First-principles data

Formula	Case	Method	Remark	Smallest bonded N–C distance [Å]	Largest bond length d(N–C) [Å]	N-Ta bond distance [Å]	Height relative to the topmost heavy atom of the surface before adsorption [Å]
HfO$_{2}$ (amorphous, 6.7 surface OH per nm²)	N atom (in C8H24N4Ta; bonded to 2 C and Ta; one of 3 alike) of the adsorbed product of the step O-H* + Ta(NMe2)5 → O-Ta(NMe2)4* + HNMe2, coverage 0.84 per nm²	r2SCAN+rVV10	one small patch, and a learned potential made the glass; the product may have lower forms	1.45	1.46	2.02	0.9